DFT results

a near-interface V_C at SiO2/4H-SiC(1-100) (2.0 Å inside the 4H-SiC as measured from interface 1, site with 4 bonds to Si) was studied in hybrid DFT (HSE06) (remark: one site in one model; a metastable level; this method missed its lab check; includes rebonding), where its vertical charge transition level (charge -1 to -2) above the valence-band maximum of 4H-SiC equals 3.69 eV, its E_rel (q: -1 → -2, after the vertical transition) equals 0.81 eV, its vertical charge transition level (charge -2 to -1) above the valence-band maximum of 4H-SiC equals 2.25 eV, its E_rel (q: -2 → -1, after the vertical transition) equals 0.63 eV and its 1D configuration coordinate offset ΔQ, charge states -1/-2 equals 3.7 amu^½ Å.